DFT results

Formula; Symmetry; Functional; Elastic Debye temperature [K]
AlCsTe2; C2/c; PBEsol; 113.2
CaIn2Ni2; P-1; PBEsol; 250.3
Ni5Ag3; Fmmm; MACE-MPA-0 (machine-learned potential); 326.2
Ga4AlP4Sb; Cm; SevenNet-l3i5 (machine-learned potential); 348.3
AgAl2CuTe4; I-4; HSE06; 219.1
Co2PdPt3Si6; Pmm2; PET-OMat-S (machine-learned potential); 361.6
Bi4O10SiSn; Cm; SevenNet-0+D3(BJ) (machine-learned potential); 288.4
La7Sr; Immm; PBEsol; 148.6
Ca2InLaS4; P2/m; PBEsol; 290.4
ordered Mg0.4Zn0.6O; C2; PBEsol; 443.3
In5GeSe2S2; C2/m; PET-OMat-S (machine-learned potential); 215.9
Cu4InNi2Sn; Imma; PET-OMat-S (machine-learned potential); 283.1
SScSe; C2/m; PBEsol; 319.4
Ba2SrV2O8; R-3m; PET-OMAD-S+D3(BJ) (machine-learned potential); 365.0
YZrN2; R-3m; PBEsol; 681.1
ordered InP0.4Sb0.6; Immm; PBEsol; 199.2
rubidium germyl (RbGeH3); P2_1/m; PET-OMat-S+D3(BJ) (machine-learned potential); 218.9
Ag2BiMg2Sb; Imma; MACE-MPA-0 (machine-learned potential); 153.7
Cs2Po5; C2/m; PBEsol; 98.08
As2Ba3Cu2O2Sr; Pm; HSE06; 266.1
MgTiPd2; Cmmm; PBEsol; 326.7
Fe5Ge3RuTi3; Imm2; PBEsol; 566.3
IrO4Sc; P2_1/c; PBEsol; 453.2
Ge6Ti2V; C222; PBEsol; 512.7
AtBaH; P4/nmm; PBEsol; 167.1
Pd3Ag4; Immm; PBEsol; 279.5
CuGe2LaRu; F222; PBEsol; 286.9
HgMgSe4Zn2; Cm; r2SCAN; 219.3
Cu16Ga4Gd3Sc; P-43m; PET-OMat-S (machine-learned potential); 293.0
BInP2; R3m; PBEsol; 383.3
CdS5SeZn5; P2; HSE06; 314.3
Ag2AuNi; Cmmm; PBEsol; 246.1